| Crystal | Method | Remark | Ea for hopping along the fast-diffusion direction [eV] | Ed (hopping, second easiest direction) [eV] | Surface exchange barrier [eV] |
|---|---|---|---|---|---|
| Zn_1 on Al(110) | RPBE | the same calculation in r2SCAN+rVV10 missed its lab check on barriers | 0.279 | 0.474 | 0.373 |